DFT results

Within PBEsol, BaLaPd2P2 (P-3m1) ((0001)-plane biaxial strain: -3.6%, cell clamped out of plane) is found to have an electronic DOS in a window of about ±0.2 eV centered on the Fermi energy of 0.275 states/eV per atom, a strain-induced change in total energy of 50.86 meV atom⁻¹ and a mean in-plane normal stress in the tension-positive convention of -11.14 GPa.
V6MoFe (P4/mmm) was studied in r2SCAN, where its electronic DOS in a window of about ±0.2 eV centered on the Fermi energy equals 0.979 states/eV per atom.
LaCoIn5 (P4/mmm) ([100], [001] shear strain component = +2.25%) was studied in TM, where its electronic DOS in a window of about ±0.2 eV centered on the Fermi energy equals 0.395 states/eV per atom.
Ti3Ga (I4/mmm) (+1% biaxial strain in the (001) plane) was studied in WC, where its electronic DOS in a window of about ±0.2 eV centered on the Fermi energy equals 0.977 states/eV per atom and its ⟨v_F⟩ equals 2.440 10⁵ m/s.